Within HSE06 ΔSCF on r2SCAN+rVV10 geometries, a surface Hf atom (bonded to 6 O; 0.9 Å below the adsorbate-free surface's top heavy atom) beside reacted SiHMe3 (split into C3H9Si (on Hf and O) and H (on Hf)) on bare monoclinic HfO2(001) (coverage 0.95 per nm²) (remark: its lab check passed, but had no case like this; the surface is metastable, as it has a lower form; other products may be lower; less sure for a transition metal in a compound) is found to have a Hf 4f7/2 binding energy shift relative to the substrate peak of -0.04 eV.